First-principles data

When barium manganese copper phosphide (BaMnCuP2) [P4_2/mmc] is calculated with r2SCAN meta-GGA, the max. atomic moment is 3.62 μB, the saturation magnetization is 0.46 T, the Fermi-level spin polarization magnitude is 100 % and the energy of the lowest non-ferromagnetic order relative to the ferromagnetic state is 37 meV per magnetic atom.